At the HISS level, a pair made of H in an interstitial position and H in an interstitial position (Hᵢ–Hᵢ) in monoclinic hafnia [#14] (N↑ − N↓ equivalent to 0 μB at q = 0 and 1 μB at q = -1) (remark: one charge is never the lowest (negative U); such values missed their lab check) shows a relaxation energy (charge 0, from the geometry of charge -1) of 1.71 eV.